Compound  Case  Method  Remark  Hafnium 4f7/2 core-electron binding energy shift (ΔCEBE) from the same level in the substrate [eV]
clean m-HfO2(001)  surface Hf atom (bonded to 4 O, and to Cl of the adsorbate; 0.9 Å below the adsorbate-free surface's top heavy atom) beside reacted SiMe3Cl (split into C3H9Si (on O) and Cl (on Hf)), surface coverage 0.95 nm⁻²  PBEsol ΔSCF on r2SCAN+rVV10 geometries  its lab check passed, but had no case like this; the surface is metastable, as it has a lower form; other products may be lower; less sure for a transition metal in a compound  0.02